Calculated properties

1. CrAl15Sb12As4 (R3m): r²SCAN+rVV10 bulk elastic modulus 60 GPa
2. YScSe3 (Cmcm): r²SCAN bulk elastic modulus 75 GPa
3. zirconium molybdenum nitride ZrMoN (P4/nmm): r²SCAN+rVV10 bulk elastic modulus 262 GPa
4. lithium cadmium oxide Li$_2$Cd$_3$O$_4$ (C2/m): r²SCAN bulk elastic modulus 92 GPa
5. URh₂Sn (Pnma, no. 62): r²SCAN bulk elastic modulus 145 GPa
6. barium scandium aluminum oxide Ba$_6$Sc$_2$Al$_4$O$_{15}$ (P2/c): r²SCAN bulk elastic modulus 107 GPa
7. barium manganese aluminum oxide Ba$_7$MnAl$_{16}$O$_{32}$ (P1): r²SCAN bulk elastic modulus 87 GPa
8. CaB4 (P4/mbm): r²SCAN+rVV10 bulk elastic modulus 151 GPa